## wurtzite-structure AlN containing 4.17 at.% calcium and 4.17 at.% titanium relative to total cations, zero pressure, single Al<sub>44</sub>Ca<sub>2</sub>Ti<sub>2</sub>N<sub>48</sub> SQS realization, lowest switching path found with all atoms free to move independently, 48 f.u.
r2SCAN results
remark: not checked against measurements
energy barrier for polarization reversal: 77.3 meV per formula unit